the gas-phase dissociative electron attachment e⁻ + Si(NMe2)2(OEt) → Si(NMe2)2 + OEt⁻ was studied in B2GP-PLYP-D3(BJ)//ωB97X-D3(BJ) (remark: not checked against measurements), where its reaction threshold energy from thermochemistry at 0 K equals 1.33 eV.
Atomic chlorine adsorbed on the (111) surface of Ag (Fm-3m, cubic) (unreconstructed (557) slab with close-packed, square-faceted steps and 14.1 Å terraces, 1 Cl per 8.6 Å of step length, occupying a 3-fold fcc hollow at the step with 1 step-edge and 2 terrace Ag neighbors) was studied in RPBE on rescaled PBEsol geometries (remark: not checked against measurements), where its relative energy ΔE with respect to the most favorable terrace site equals -0.02 eV.
Within ωB97X-D3(BJ), the reactant complex of the gas-phase abstraction CuCl + SiCl3 → Cu + SiCl4 (spin-1/2 state) is found to have a Nα − Nβ on the first reactant fragment of 0.46.
Within ωB97X-D3(BJ), the gas-phase oxidative addition WCp2 + CH4 → WH(CH3)Cp2 is found to have a ΔrS(298 K, 1 bar) of -168.3 J/(mol K) and a ZPE contribution to the enthalpy of reaction of 10.5 kJ/mol.
Within GGA-PBEsol, O_N in B1 ZrN (remark: not checked against measurements) is found to have a principal value of the isotropic elastic dipole tensor, P (positive = expansive) of 0.3 eV.
One N2 molecule in OSG network (SiCOH) of composition Si30C10O55H30 with a third as many CH3 groups as silicon atoms was studied in r2SCAN on r2SCAN+rVV10 geometries (remark: not checked against measurements; the glass is a bond-switching model; in some cells what the saddle joins is unconfirmed, or the top is approximate, as no saddle converged, or the barrier is only a lower bound for its path, or a structure isn't fully relaxed), where its median percolation barrier for diffusion through 5 glass cells, each measured from its deepest site equals 0.72 eV.
the gas-phase dissociative electron attachment e⁻ + GaMe2(NCO) → GaMe(NCO)⁻ + CH3 was studied in PBE0-D3(BJ)//ωB97X-D3(BJ) (remark: not checked against measurements), where its reaction threshold energy from thermochemistry at 0 K equals 1.28 eV.
An O atom (bonded to 2 In and 2 Zn; 3.06 Å from the defect) at interstitial H (charge -1; as H on metal; nearest metals Ga at 1.6 Å, Zn at 2.4 Å, In at 2.7 Å, In at 3.3 Å and In at 3.3 Å) in non-crystalline In–Ga–Zn oxide with [In]:[Ga]:[Zn] = 2:1:1 was studied in r²SCAN (remark: such values missed their lab check; a learned potential made the glass; usually not the lowest form at this charge), where its ¹⁷O NMR quadrupolar coupling parameter C_Q equals 2.46 MHz and its asymmetry ηQ of the quadrupole coupling tensor equals 0.30.
Within r2SCAN+rVV10, pseudomorphic Ti on Rh(100) is found to have a biaxial misfit strain relative to fcc (100) at equal atomic volume (tensile positive) of -7.5 %.
a free-standing (100) film of 6 cation layers cut from antipolar orthorhombic (Pbca) ZrO2 (indexed on a 10.1 × 5.3 × 5.1 Å cell, with 2 HCl taken up on each face per 27 Å² cell) was studied in HSE06 on r2SCAN+rVV10 geometries (remark: this method missed its lab check; sensitive to the arrangement of H; the k-mesh can miss a band edge), where its ionisation potential from the bulk valence band maximum averaged over the two faces equals 9.66 eV.
the [TiF5(OH)]²⁻ anion in water (S = 0 state in an octahedral environment) was studied in B3LYP-D4/C-PCM with 12 explicit outer waters, where its average Ti–F bond length equals 1.912 Å, its mean Ti–OH bond distance equals 1.856 Å, its number of H-bonds donated to outer-shell waters equals 1 and its number of solute–outer water hydrogen bonds with the solute as acceptor equals 8.
Within HSE, Ni_i in B20 RuSi (remark: an unsure finite-size correction; a lower state may be missing; a charge may not be stable; this method missed its lab check on levels) is found to have a ZPL (h⁺ capture at q = -1) of 0.46 eV, a lattice relaxation energy for hole capture by the -1 charge state of 0.07 eV, a PL band maximum ħω_max for radiative capture of a VBM hole in charge state -1 of 0.39 eV and an emission linewidth at 300 K for hole capture by the -1 charge state of 0.14 eV.
Within GGA-PBEsol, the band of the antisymmetric C-H stretch of CH3 bonded to N (6 modes per cell) at the reacting site after the step Si-H* + Hf(NEtMe)4 → Si-Hf(NEtMe)3* + HNEtMe on Si(111) with each topmost Si atom capped by a single H (cell area 1.2 nm²) (remark: the product may have lower forms) is found to have a mean length of the bonds involved in the stretch of 1.111 Å.
Within PBEsol ΔSCF on r2SCAN geometries, Zn_Ga in wurtzite GaN (charge -1, atom: Ga with 4 N at 1.91 to 1.96 Å, 3.2 Å from the defect) (remark: such values missed their lab check, which had only other elements) is found to have a change in gallium 2p binding energy from its perfect-crystal value of -0.48 eV.
Within r2SCAN-D4//PBE0-D3(BJ), the gas-phase reaction CoHF → Co + HF (remark: not checked against measurements) is found to have a one-step enthalpic barrier at 298 K of 192.9 kJ/mol.
Within transition-state theory on rev-vdW-DF2//r2SCAN+rVV10, the etch step *RhF3 + *F → RhF4(g) (the Rh is an adatom, and takes F from the terrace) on Rh(111) with 4.0 F/nm² on the terrace (0.99 nm² surface cell) (remark: not checked against measurements; a higher saddle may lie on the way; its electronic state is in doubt; r2SCAN+rVV10's magnetism here may be an artefact; the products lie above the transition state) is found to have a log10 of the rate constant for crossing the barrier (in s⁻¹) at 25 °C of 6.1, a log10 of the rate constant for crossing the barrier (in s⁻¹) at 250 °C of 8.9 and a log10 of the rate constant for crossing the barrier (in s⁻¹) at 600 °C of 10.4.